Simulation summary

Formula & Case & Functional & Remark & Result \\
\hline
InGaZnO$_{4}$ in the amorphous phase & O atom (bonded to 1 Ga and 3 Zn; 3.20 Å from the defect) at an O vacancy holding one H (charge -1; as H on metal; the missing O was bonded to 3 In and 1 Zn; nearest metals Zn at 1.5 Å, Zn at 1.7 Å, Zn at 1.8 Å, Zn at 2.4 Å and Zn at 3.2 Å) & r2SCAN meta-GGA & such values missed their lab check; a learned potential made the glass; metals trap two of the electrons, and in HSE06 such forms are almost never as stable as charge +1; includes a lasting rearrangement of the glass & electric quadrupole coupling constant C_Q of the O-17 nucleus 1.59 MHz; quadrupole asymmetry parameter η 0.51 \\
gas-phase reaction As(OEt)3 + H2O → As(OH)(OEt)2 + EtOH & - & transition-state theory on ωB97M(2)//ωB97M-V & not checked against measurements; the barrier from the reactants' complex may be much higher & log10 of the pseudo-first-order rate coefficient (s⁻¹) at 200 °C under 100 Pa of the co-reactant -10.0; log10 of the pseudo-first-order rate coefficient (s⁻¹) at 300 °C under 100 Pa of the co-reactant -7.9; log10 of the pseudo-first-order rate coefficient (s⁻¹) at 400 °C under 100 Pa of the co-reactant -6.5 \\